Computed values

Within r²SCAN+rVV10, a free-standing (010) film of 6 cation layers cut from antipolar orthorhombic (Pbca) HfO2 (indexed on a 10.0 × 5.2 × 5.0 Å cell, bare) (remark: the same calculation in HSE06 missed its lab check; the k-mesh can miss a band edge) is found to have a mean bulk-based ionization potential (IP) of the top and bottom surfaces of 9.29 eV.
a free-standing (110) film of 3 cation layers cut from non-polar orthorhombic (Pbcn) Hf0.5Zr0.5O2 (indexed on a 5.0 × 5.7 × 5.2 Å cell, Hf and Zr in alternate planes, bare) was studied in r²SCAN+rVV10 (remark: not checked against measurements; the k-mesh can miss a band edge), where its energy from the valence band maximum to the vacuum level (average of both surfaces) equals 6.71 eV, its electron affinity χ (two-surface average) equals 2.13 eV and its theoretical bandgap (counting any surface states) equals 4.6 eV.